At the DFT-PBEsol level, ScLu$_2$YO$_6$ (P1) shows a lowest optical phonon at the zone centre (negative if imaginary) of 86.62 cm⁻¹, a mean electronic relative permittivity of 4.256 and a long-wavelength refractive index (mean over directions) of 2.063.

At the Stillinger-Weber (force field) level, HgCd$_2$SeS$_2$ (Imm2) shows a highest zone-centre vibration of the computed cell of 371.9 cm⁻¹.

At the AM05 level, Sn$_2$Zr$_3$Sc (P-4m2) shows a density of states within about 0.2 eV of the Fermi level of 0.905 states/eV per atom.

At the DFT-PBEsol level, Zn$_6$ZrHfY$_4$ (C2/m) shows a longitudinal speed of sound in a polycrystal of 4.295 km/s, a transverse speed of sound in a polycrystal of 2.277 km/s and an elastic Debye temperature of 278.1 K.

At the hybrid DFT (HSE06) level, Ir$_3$Nb (Pm-3m) (+2% uniaxial strain along [110]) shows a calculated band gap of 0.00 eV.

According to DFT (r2SCAN), GaBiO$_3$ (Cm) (-1% biaxial strain in the (001) plane) has an energy relative to the unstrained cell of 1.941 meV/atom and a mean in-plane stress, positive in tension of -2.370 GPa.

According to DFT-PBEsol, MgSiPSb (I212121) has a transverse speed of sound in a polycrystal of 2.640 km/s and an elastic Debye temperature of 301.8 K.

At the DFT-PBEsol level, Bi$_2$FeBa$_3$O$_9$ (P-3m1) (at 3 GPa) shows a lowest optical phonon at the zone centre (negative if imaginary) of 20.55 cm⁻¹.

At the DFT (r2SCAN) level, VNbCoO$_6$ (P1) shows a largest spin moment on one atom of 2.677 μB.

According to DFT (r2SCAN), AlNi$_2$Ta (Fm-3m) (-0.5% biaxial strain in the (001) plane) has a density of 10.36 g/cm³, a mean distance to the nearest neighbour of 2.568 Å, a shortest distance from Al to its first shell of neighbours of 2.568 Å, a longest distance from Al to its first shell of neighbours of 2.568 Å and a strain normal to the (001) plane of 0.771 %.

According to DFT-PBEsol, Y2ScInN4 (Cmmm) (-2.4% biaxial strain in the (001) plane) has a volume of 12.7 Å³/atom.

At the DFT (r2SCAN) level, Sn$_2$CdSrP$_4$ (I-4) shows a formation energy of -0.32 eV/atom.